4H-SiC, O in an interstitial position next to Ga at the Si position, 4H polytype, charge 0, spin 1/2, on the quasi-cubic site of Si, about Cs symmetry, nucleus: Si with 4 C at 1.86 to 1.89 Å, 4.46 Å from the atom with the most spin, mean of 2 alike / PBEsol on HSE06 geometries (remark: the isotropic part lacks core polarization) / ²⁹Si Fermi contact term -14.4 MHz / anisotropic part b of the silicon-29 hyperfine interaction (where A∥ = a + 2b) -1.62 MHz
c-Si, Co in an interstitial position, charge 0, spin 1/2, about D3d symmetry, nucleus: Si with 4 Si at 2.36 Å, 5.88 Å from the atom with the most spin, mean of 2 alike / DD-PBE0 on HSE06 geometries (remark: not HSE06's ground state; the isotropic part lacks core polarization) / ²⁹Si Fermi contact term -1.00 MHz / anisotropic part b of the silicon-29 hyperfine interaction (where A∥ = a + 2b) -0.23 MHz
beta-Si3N4 in P63/m, Cd on Si's site, charge -1, spin 1/2, about Cs symmetry, nucleus: Si with 4 N at 1.72 to 1.73 Å, 1.73 Å from the atom with the most spin, the lower in isotropic coupling's size of 2 such / PBEsol on HSE06 geometries (remark: the isotropic part lacks core polarization) / ²⁹Si Fermi contact term 19.0 MHz / anisotropic part b of the silicon-29 hyperfine interaction (where A∥ = a + 2b) 0.55 MHz